Computed values

r2SCAN+rVV10 with HSE06 band edges gives R3m MoS2(0001) on Fm-3m PbF2(111) a VBO (MoS2 relative to PbF2) of 1.68 eV and a CBO (MoS2 relative to PbF2) of -2.33 eV.
r2SCAN+rVV10 with HSE06 band edges gives C2/m As2Te3(001) on R-3m Sb2Te3(0001) a VBO (As2Te3 relative to Sb2Te3) of 0.0617 eV and a CBO (As2Te3 relative to Sb2Te3) of 0.515 eV.
r2SCAN+rVV10 with HSE06 band edges predicts that a MgO(100) (Fm-3m)/Li3PO4(101) (Pnma) junction has a VBO (MgO relative to Li3PO4) of 1.48 eV and a CBO (MgO relative to Li3PO4) of 0.208 eV.
r2SCAN+rVV10 with HSE06 band edges gives R-3 MgTiO3(01-12) on P21/c TaON(100) a VBO (MgTiO3 relative to TaON) of -1.72 eV and a CBO (MgTiO3 relative to TaON) of 0.473 eV.
r2SCAN+rVV10 with HSE06 band edges predicts that Pn-3m Cu2O(111) on Fd-3m ZnGa2O4(111), fit 2 has a VBO (Cu2O relative to ZnGa2O4) of 1.48 eV and a CBO (Cu2O relative to ZnGa2O4) of -0.987 eV.
r2SCAN+rVV10 with HSE06 band edges predicts that a NaCl(100) (Fm-3m)/SrF2(110) (Fm-3m) junction has a VBO (NaCl relative to SrF2) of 2.62 eV and a CBO (NaCl relative to SrF2) of 0.239 eV.
r2SCAN+rVV10 with HSE06 band edges gives a Na2O(111) (Fm-3m)/MgSe(100) (Fm-3m) junction a VBO (Na2O relative to MgSe) of 1.40 eV and a CBO (Na2O relative to MgSe) of 2.45 eV.
r2SCAN+rVV10 with HSE06 band edges predicts that a Ho2O3(110) (Ia-3)/RbDyO2(10-14) (R-3m) junction (remark: 4f levels left out) has a VBO (Ho2O3 relative to RbDyO2) of -0.191 eV and a CBO (Ho2O3 relative to RbDyO2) of 0.309 eV.